Calculated properties

At the r2SCAN meta-GGA level, trigonal TiSn3C4 (P3m1) shows an electron effective mass of 0.67 m0. At the DFT (PBEsol) level, monoclinic Mg2VN3 (C2/c) shows an electron effective mass of 0.96 m0. According to WC, YTeF (P63mc) has an electron effective mass of 1.11 m0. At the N12 level, LiAgGa2Se3Te (P1) shows an electron effective mass of 0.14 m0. According to r2SCAN+D3(BJ), triclinic GaZn2SbSO5 (P1) has an electron effective mass of 0.20 m0. At the DFT (PBEsol) level, K2Na2TiTe4 (C222) (remark: doubtful) shows an electron effective mass of 1.62 m0. At the DFT (PBEsol) level, orthorhombic Al3BAs2P2 (Fmm2) shows an electron effective mass of 0.33 m0. According to DFT (PBEsol), K2CdSiSe4 (I-4) has an electron effective mass of 0.26 m0. According to DFT-LDA, monoclinic Na2YBiTe4 (P2/m) (remark: doubtful) has an electron effective mass of 0.18 m0. According to MGGAC, cubic ordered Cs0.5Na0.5TaO3 (Fm-3m) has an electron effective mass of 0.43 m0. According to PBEsol+D3, LiH3S2 (C2/m) (remark: doubtful) has an electron effective mass of 0.85 m0. According to HSE06 hybrid DFT, orthorhombic CsNa2P (Pmmn) has an electron effective mass of 0.17 m0. According to vdW-DF-cx, rhombohedral ordered Mg0.2Cd0.2Zn0.6Se (R3m) has an electron effective mass of 0.10 m0. At the r2SCAN+D3(BJ) level, monoclinic Sc3H2FBr3I3 (Cm) (remark: doubtful) shows an electron effective mass of 2.07 m0. According to TASK, monoclinic ordered K0.5Na0.5InI1.5Br0.5 (Pm) has an electron effective mass of 0.86 m0. According to r2SCAN meta-GGA, YScN2 (R3m) has an electron effective mass of 0.22 m0. At the HSE06 hybrid DFT level, tetragonal NaAg2Cl3 (I4/mmm) shows an electron effective mass of 0.33 m0. At the r2SCAN+D4 level, orthorhombic B2Se2ClF (Amm2) (remark: doubtful) shows an electron effective mass of 0.64 m0. At the HSE06 hybrid DFT level, orthorhombic Ag2CdZrSe2Te2 (Fmm2) (remark: doubtful) shows an electron effective mass of 0.51 m0. According to WC, cubic LiCu3TiSe4 (P-43m) has an electron effective mass of 1.34 m0. At the HSE06 hybrid DFT level, trigonal NaGaSe2 (P-3m1) shows an electron effective mass of 0.38 m0. According to r2SCAN+D3(BJ)-ATM, trigonal KCaBiI6 (P312) has an electron effective mass of 1.06 m0. According to DFT (PBEsol), GePbSi3C4Sn (P1) has an electron effective mass of 0.35 m0. According to HSEsol, cubic Ba2AlTaO6 (Fm-3m) has an electron effective mass of 0.78 m0.